Computed values

SevenNet-0 (machine-learned potential) run on rhombohedral Bi6TeO12 (R-3, no. 148), Zr dopant on a Bi site, sublattice concentration 1/12 finished: substitution energy = -5.43 eV
SOGGA run on tetragonal La2Au3ZnGa4 (P-4m2, no. 115), Ge dopant on a Ga site (site 1 of 3), sublattice concentration 1/16 (remark: doubtful: it includes the strain energy of another functional's geometry) finished: substitution energy = 0.16 eV
r²SCAN+rVV10 run on ScBi2AlO6 (P21/c), Si substituting for Bi, 1 in 8 (remark: doubtful: it includes the strain energy of another functional's geometry) finished: substitution energy = -1.84 eV
optB88-vdW run on Cd5Zn3S8 (P3m1), Ga substituting for Cd (site 2 of 5), 1 in 15 (remark: doubtful: it includes the strain energy of another functional's geometry) finished: substitution energy = 0.79 eV